DFT results

r²SCAN+SOC predicts that W-site Ag (15-fold site) in pentatungsten trisilicide (W5Si3) (space group C2/c) (1 out of 20) (remark: doubtful: it includes the strain energy of another functional's geometry) has a substitution energy of 1.93 eV.

hybrid DFT (HSE06) gives the (100) surface of Ru4Ni3 (space group C2/m) (8.5 Å film) a work function of 4.62 eV.

mBEEF predicts that a neutral Ni-on-Mg antisite in Hf1 Mg1 Ni4 (space group F-43m) (supercell size: 24 atoms, reference: pure elements) (remark: doubtful: it includes the strain energy of another functional's geometry) has a formation energy of 0.26 eV.

r²SCAN+SOC gives Ga1 La4 Zn3(11-20) surface (space group R-3m) (13.1 Å thick film) (remark: doubtful: the cell's symmetry or starting geometry may have kept it from a lower structure) a work function of 3.11 eV.

DFT (LDA) predicts that I-site Te in Br2 Ge1 I1 Rb1 (space group P2_1/m) (1 out of 6) (remark: doubtful: it includes the strain energy of another functional's geometry) has a substitution energy of 2.00 eV.

r²SCAN+rVV10 gives As2 B4 P1 Sb1 (space group R3m) a formation energy of -0.02 eV/atom.

DFT (LDA) predicts that Bi1 Cs1 Ga1 H1(11-20) surface (space group P3m1) (9.1 Å thick film) has an ionization potential of 3.96 eV.

hybrid DFT (HSE06) gives a neutral H interstitial in CaMgIn (space group I4/mmm) (30-atom cell) a density of states within about 0.4 eV of the Fermi level of 0.515 states/eV per atom.

hybrid DFT (HSE06) gives Cs2 F4 O2 Te1(010) surface (space group C2/m) (6.3 Å thick film) a surface energy of 0.18 J/m2.

MACE-MPA-0 (machine-learned potential) gives Ce1 Ge1 Ti1(100) surface (space group P4/nmm) (10.0 Å thick film) a surface energy of 1.32 J/m2.

SevenNet-l3i5 (machine-learned potential) predicts that Ca1 In2 Ir4 Sn4 (space group I-42m) has a shear modulus (Hill average) of 29.89 GPa, a Young's modulus (Hill average) of 81.64 GPa, an elastic constant C11 of 146.0 GPa, an elastic constant C12 of 58.49 GPa, an elastic constant C13 of 85.32 GPa and an elastic constant C33 of 177.1 GPa.

DFT (r2SCAN) predicts that Sb2 Sc2 Y1 Zr1(100) surface (space group I4mm) (8.3 Å thick film) has a density of states within about 0.2 eV of the Fermi level of 1.073 states/eV per atom.

DFT-PBEsol predicts that Ca2 Ga4 Si1 Zn3 (space group P-4m2) has a density of states within about 0.4 eV of the Fermi level of 0.252 states/eV per atom.

PBEsol+U predicts that the (010) face of potassium tetrafluoromanganate(III) (KMnF4) (space group P2_1/c) (7.7 Å thick film) (remark: doubtful: it includes the strain energy of another functional's geometry) has a surface energy of 0.38 J/m2.

PET-OMat-S (machine-learned potential) predicts that Gd-site Y in Ag1 Gd1 Mg1 (space group P31m) (1 out of 9) (remark: not the ground state) has a substitution energy of 0.03 eV.

DFT-PBEsol gives Ga1 In1 O6 W1 (space group P-42_1m) a lowest optical phonon at the zone centre (negative if imaginary) of 56.80 cm⁻¹.

hybrid DFT (HSE06) predicts that Te-site Cl (next to 4 Hg) in ordered Hg0.5Zn0.5Te (space group P3m1) (1 out of 16) has a substitution energy of 0.47 eV.

hybrid DFT (HSE06) gives Ge11 N12 O6 Re1 (space group P1) a lattice constant a of 7.531 Å, a lattice constant b of 7.590 Å and a lattice constant c of 7.787 Å.

DFT (r2SCAN) predicts that O-site S (next to 1 Bi and 2 Ga) in Bi1 Ga1 O4 (space group Cmmm) (1 out of 16) (remark: doubtful: the k-points may have missed a band edge, or a crossing of bands) has a theoretical gap between filled and empty levels of 0.030 eV.

HSEsol predicts that C1 Ge1 Ti3 (space group Cmcm) has a density of states within about 0.2 eV of the Fermi level of 0.468 states/eV per atom.

MVS predicts that ordered PdIn0.5Ga0.5(110) surface (space group P4/mmm) (8.7 Å thick film) has a work function of 4.51 eV.

hybrid DFT (HSE06) gives Ge substituting for Si in ZnIn2SiO6 (space group R-3) (1 in 4) a theoretical widest gap near the Fermi level of 3.305 eV and a theoretical gap between filled and empty levels of 3.305 eV.

DFT-PBEsol gives a neutral C interstitial in ZrNiSi (space group Imm2) (24-atom cell, from the pure elements) a formation energy of 0.60 eV.

hybrid DFT (HSE06) predicts that the (10-10) surface of Fe3Co2Pt (space group P-3m1) (14.0 Å film) (remark: doubtful: it includes the strain energy of another functional's geometry) has a surface energy of 2.50 J/m2.

DFT-PBEsol gives Co-site Ag in Al1 Co2 Si2 (space group P-3m1) (1 out of 12) a substitution energy of 2.53 eV.

DFT (r2SCAN) predicts that hexagonal potassium bismuthide (space group P6_3/mmc) has a theoretical band gap of 0.45 eV.

r²SCAN0 gives InAlAsSb (space group Pm) a theoretical widest gap near the Fermi level of 1.899 eV and a theoretical gap between filled and empty levels of 1.899 eV.

DFT (LDA) gives a neutral missing Mg atom (site 1 of 4) in Al1 In2 Mg9 (space group P4/mmm) (48 atoms/cell) a density of states within about 0.4 eV of the Fermi level of 0.389 states/eV per atom.

DFT-PBEsol predicts that Al1 Ti3 V2 (space group Cmmm) has a formation energy of -0.08 eV/atom.

DFT-PBEsol gives As1 Sc2 Te1(10-10) surface (space group R-3m) (11.3 Å thick film) a theoretical band gap of 0.00 eV.

MACE-MPA-0 (machine-learned potential) gives S8 Sr1 W6 (space group R-3) a formation energy of -0.68 eV/atom.

r²SCAN+SOC predicts that Ge2 La1 Pd1 Zn1 (space group I-4m2) has a density of states within about 0.2 eV of the Fermi level of 0.242 states/eV per atom.